First-principles data

formula & system & theory & remark & result \\
\hline
Ni$_{30}$Al$_{45}$O$_{25}$ with an amorphous structure & melt-and-quench method & PBEsol & its elements have begun to separate, so it may depend on the cell's size; a learned potential made the glass & density d 4.51 g/cm3 \\
amorphous Co20Si80 & melt-quenched, begun with parallel moments & PBEsol & not fully relaxed; a learned potential made the glass & density d 3.93 g/cm3 \\
amorphous LaAlO$_3$ network & from 5 simulation cells, each containing 105 atoms & r2SCAN+rVV10 & a learned potential made the glass & density 4.96 g/cm³ \\